Within HISS, an O vacancy near the interface of SiO2 on the polar faces of 4H-SiC (1.2 Å into the amorphous SiO2 from interface 2, the C face, (000-1), of 4H-SiC against SiO2, total charge 0, reaction: among the atoms of Si-Si + H2, a step that breaks H-H and forms Si-H and Si-H) (remark: one path at one site in one model; a more direct path may be much lower; not checked against measurements) is found to have a transition-state energy, E_TS, with the bare neutral site and H2 in the gas phase as the energy zero of 0.79 eV. Within RPBE, oxygen vacancy near the a-HfO2/a-SiO2 interface (model 2) (1.0 Å into the amorphous HfO2 from interface 1, total charge 0, reaction: the O vacancy + H2 → 2 H on its cations) (remark: one path at one site in one model; the H2 is bound to the site; not checked against measurements) is found to have a transition-state energy, E_TS, with the bare neutral site and H2 in the gas phase as the energy zero of 0.96 eV and an energy of the final state with respect to the neutral site plus free H2 of -0.22 eV.